First-principles data

Formula; Symmetry; System; Theory; Remark; Result
a Ge vacancy near the interface of SiO2 on Si0.75Ge0.25(001) strained to Si; -; 6.1 Å into the Si0.75Ge0.25 from interface 2, at a site bonded to 1 Ge + 3 Si; HSE06; "one site in one model; a nearby site is lower; a lower state of another sort isn't counted; not converged with the cell's size; this method missed its lab check"; "transition level above valence band of amorphous SiO2 (-1/-2) 5.16 eV; transition level below conduction band of amorphous SiO2 (-1/-2) 2.31 eV"
gas-phase DEA of Mg(OH)(hfac) releasing the hfac⁻ anion and neutral Mg(OH); -; hfac: hexafluoroacetylacetonato; ωB97M-V//ωB97X-D3(BJ); not checked against measurements; thermochemical threshold energy at 0 K 1.41 eV
Si–N bond cleavage by aqueous H2PO4⁻ in the silicon nitride cluster model Si(NH2)(OH)2-N(SiH3)2; -; extra explicit waters: 3, etchant: 1 M, mechanism: associative; ωB97M-V/SMD//B3LYP-D4; this method missed its lab check; Gibbs energy of the product complex relative to the separated reactants (25 °C) -15.5 kJ/mol
germanium (Ge); -; substitutional Mg dopant (Mg_{Ge}), at the measured lattice, charge -1, spin 1/2, about Cs symmetry, nucleus: Ge with 4 Ge at 2.45 Å, 3.88 Å from the atom with the most spin, mean of 2 alike; DD-PBE0 on HSE06 geometries; "not fully relaxed; probably depends on the cell's size; sensitive to the k-mesh"; net spin on the atom (in its Voronoi cell) 0.028 electrons
V_O near the interfaces of a Hf0.5Zr0.5O2/SiO2 bilayer on Si(001); -; 1.1 Å into the amorphous Hf0.5Zr0.5O2 from interface 2, the first interface of SiO2 with Hf0.5Zr0.5O2, at a site bonded to 1 Hf + 2 Zr; HSE06; "one site in one model; a metastable level; this method missed its lab check"; "transition level above valence band of Si (+1/0) 0.94 eV; transition level below conduction band of Si (+1/0) 0.19 eV; transition level above valence band of amorphous SiO2 (+1/0) 4.41 eV; transition level below conduction band of amorphous SiO2 (+1/0) 3.06 eV; transition level above valence band of amorphous Hf0.5Zr0.5O2 (+1/0) 4.06 eV; transition level below conduction band of amorphous Hf0.5Zr0.5O2 (+1/0) 1.25 eV"
bulk MnCl2; R-3m; etch reaction MnCl2(s) + 2 HBr(g) → MnBr2(g) + 2 HCl(g); r²SCAN+rVV10; -; overall reaction energy per atom removed 2.08 eV
iridium oxide (IrO2); P42/mnm; Ta diffusing interstitially; PBEsol on r²SCAN geometries; "not checked against measurements; a structure wasn't relaxed in its final electronic state"; "migration barrier (along [001]) 0.88 eV; migration barrier (in all three dimensions) 1.13 eV; solution energy at the highest saddle (against bulk Ta) 1.32 eV"
amorphous oxide of Ga and Zn in the atomic ratio 2:1; -; O atom (bonded to 1 Ga and 2 Zn at 1.87 to 1.95 Å), undefected host, quenched structure no. 8; r²SCAN; "such values missed their lab check; a learned potential made the glass"; "quadrupole coupling C_Q of ¹⁷O 5.19 MHz; field-gradient asymmetry η 0.17"
gaseous BH(AsH3); -; name: (arsine)hydridoboron; binary-encounter-Bethe (BEB) theory on G0W0 levels//ωB97X-D3(BJ); "not checked against measurements; a ground state's spin is unsure; a species has a lower, rearranged form"; electron energy at the peak of the ionization cross section 56 eV
gallium aluminum arsenide Ga7AlAs8; F-43m; Sn incorporated on the As sublattice (Sn_{As}), ordered alloy, 16e Wyckoff site, 4-fold Ga coordination, average bond length 2.46 Å; r²SCAN; -; "unpaired electrons (charge 0) 1; unpaired electrons (charge -1) 0.0; local moment on the Sn atom (charge 0, in its PAW sphere) 0.14 μB"
reaction of H3O⁺(aq) with the GeSe model cluster GeH2(OH)-SeGeH3 that hydrolyzes the Ge–Se bond; -; extra explicit waters: 3, etchant: 1 M, mechanism: associative; ωB97M-V/SMD//B3LYP-D4; "this method missed its lab check; the vibrations don't confirm a saddle; probably too high, as the hydronium must stay beside the bond"; electronic energy of the second transition state relative to the separated reactants (Ge-O forms) 42.1 kJ/mol
adsorbate-free Mo(110); -; "band of the antisymmetric deformation of CH3 bonded to Ga and Mo (the lower in wavenumber of 2 such; one mode per cell) at the reacting site after the step GaMe3 → GaMe2* + Me*, supercell cross-section 1.1 nm²"; rev-vdW-DF2; "not checked against measurements; the product may have lower forms"; infrared intensity (per cell, field normal to the surface) 0.0 km/mol
rutile germanium dioxide; -; missing Ge atom (v_{Ge}), M_tot = 1 μ_B at q = -1, M_tot = 2 μ_B at q = -2, metastable state at q = -1; r²SCAN; may be a broken-symmetry spin state; "mass-weighted displacement ΔQ between the charge states (-1/-2) 2.99 amu^½ Å; largest displacement of an atom between the charge states (-1/-2) 0.17 Å"
Sc_Cu substitutional defect at the Σ5(310)[001] STGB in fcc Cu; -; scandium at an areal density of one atom per 0.20 nm² of interface, tensile loading normal to the interface at 0 K, no transverse strain allowed, 40-site bicrystal with a minimum width of 3.6 Å and interfaces 12 Å apart; RPBE; "not checked against measurements; usually a few % past an instability"; ideal tensile strength (the highest normal stress) 14.9 GPa
α-cristobalite SiO2(101) slab with 4.9 single Si–OH groups per square nanometer of surface; -; "reaction O-SiH2I* + N2O → O-SiHI(OH)* + N2 (oxidant's insertion; following O-H* + SiH2I2 → O-SiH2I* + HI; the grafted Si is bonded to one O of the surface), slab area 1.63 nm² per cell"; r²SCAN+rVV10; -; change in the cell's outward dipole (after the step, with any gaseous product gone, from the surface before the step) -0.11 e Å
Ir; Fm-3m; Sb on Ir's site at the 1/2⟨110⟩ edge dislocation, Burgers vector 1/2⟨110⟩, line along ⟨112⟩, glide plane (111), one defect per 9.4 Å of line; r²SCAN on PBEsol geometries; this method missed its lab check in other metals; binding energy to the dislocation (positive if they attract) 2.12 eV